When a pair made of an In vacancy defect and a F interstitial in bixbyite In₂O₃ (Ia3̄, no. 206) (at the In site with 6 O neighbors (average distance 2.19 Å), spin moment 2 μB in the 0 charge state and 1 μB in the -1 charge state) is calculated with HSE06 (remark: the same atoms are lower as another defect; one charge is never the lowest (negative U)), the generalized coordinate change ΔQ, charge states 0/-1 is 3.74 amu^½ Å and the largest atomic displacement between the 0 and -1 charge states is 0.43 Å.